First-principles data

orthorhombic FeMg₃O₈Si₂ in Pmc2₁; PBE+U; largest local magnetic moment (spin contribution) 3.760 μ_B
Sr2HfSnO6 in P4/mmm; r²SCAN; computed min. direct gap 3.932 eV
Ti2WMoSi4 in Pm; PET-MAD-S 1.6 (machine-learned potential) (remark: doubtful: it relaxed to a cell whose proportions differ from the given one's by over 8%; without LO-TO splitting); top zone-centre optical mode 457 cm-1
FeSi-type OsSi in P213, -1% biaxial strain in the (111) plane; B3LYP; computed min. direct gap 1.548 eV [experimental value: unstrained OsSi (cubic, P213): band gap 0.34 eV]